Simulation summary

- rhombohedral Zn$_2$In$_2$S$_5$ (No. 160): HSE06+D3(BJ) computed smallest direct gap 0.895 eV [lab value: band gap = 2.5 eV (IIIa, 300 K, direct, E perpendicular to c, reflection)]